Si(100)-2×1 surface with one OH and one H per dimer and all OH groups aligned on one side of the row, reaction O-H* + O-Ta(NMe2)4* → (O)2Ta(NMe2)3* + HNMe2 (later ligand exchange; following O-H* + Ta(NMe2)5 → O-Ta(NMe2)4* + HNMe2; the grafted Ta is bonded to one O of the surface), 1.18 nm² supercell by r²SCAN+rVV10 (remark: may be largely strain) → length of the new Ta-O bond in the product 1.94 Å